Calculated properties

DFT-PBEsol gives SbVO₄ (0 0 1) (P2₁/c) (7.7 Å thick layer) (remark: not the ground state) a theoretical band gap of 0.00 eV.
HISS predicts that a 2D sheet of USbAsO₆ (Cm) (1L nanosheet) has a theoretical band gap of 4.60 eV.
HISS predicts that Fr2AsOF5 (I4mm) has a theoretical band gap of 6.11 eV.
HSE12s predicts that Ag₉Cu (1 1 0) (Pmmm) (9.3 Å thick layer) has a theoretical band gap of 0.00 eV.
DFT-HSE06 gives Cu₂HfSe₃ (C2/m) a theoretical band gap of 1.39 eV.
DFT-HSE06 predicts that a (110)-oriented film of MnAu₂Zn (thickness of about 9 Å, with substitution of the outermost Au by Pt) has a theoretical band gap of 0.00 eV.
DFT-r2SCAN predicts that YNi₄Sb₂ (P4₂/mnm) has a theoretical band gap of 0.00 eV.
DFT-HSE06 gives InAl₅SbAs₅ (Pmm2) a theoretical band gap of 1.21 eV.
DFT-r2SCAN predicts that TaVWSi₆ (Fmm2) has a theoretical band gap of 0.00 eV.
HSEsol+SOC gives a 2D sheet of TiSn₃S₃Se₅ (Pm) (2-layer-thick film) a theoretical band gap of 0.62 eV.
HISS predicts that KCuCl₂ (10-10) (R-3m) (9.8 Å thick layer) has a theoretical band gap of 3.18 eV.
DFT-HSE06 gives VZnGa₂ (1 0 0) (I-4m2) (7.3 Å thick layer) a theoretical band gap of 0.00 eV.
DFT-HSE06 predicts that the (110) surface of Mn2FeAs (F-43m) (6.0 Å film) has a theoretical band gap of 0.00 eV.
DFT-PBEsol gives Ag₂AlBS₄ (C2) a theoretical band gap of 2.02 eV.
Experimentally, Mg2GeO4 (spinel, Fd-3m) has an optical gap of 5.1 eV (film, spectroscopic ellipsometry). evGW0@r2SCAN gives Mg₂GeO₄ (Fd-3m) a theoretical band gap of 6.38 eV.
DFT-PBEsol gives ZrTa₄C₅ (I4/mmm) a theoretical band gap of 0.00 eV.